First-principles data

Crystal, Case, Method, Remark, log10 of the rate constant of the forward reaction in s⁻¹ at 200 °C, log10 of the rate constant of the forward reaction in s⁻¹ at 300 °C, log10 of the rate constant of the forward reaction in s⁻¹ at 400 °C, "lg(k_rev/s⁻¹) at 300 °C, site-normalised, unit coverages"
elementary step cyclo[C(CH2CH3)CH(O)CHCHCHCH]* → cyclo[C(CH2CH2)CH(O)CHCHCHCH]* + H* on the Ru(10-15) surface, -, harmonic transition-state theory on optB88-vdW//rev-vdW-DF2, the same calculation in rev-vdW-DF2 missed its lab check on barriers, 8.3, 9.0, 9.6, 5.4
C–C scission step star-C4* → CCC* + C* on the Mo (110) facet, star-C4: three bare carbon atoms around a fourth, harmonic transition-state theory on r2SCAN+rVV10//rev-vdW-DF2, the same calculation in rev-vdW-DF2 missed its lab check on barriers, 10.5, 11.0, 11.3, -4.5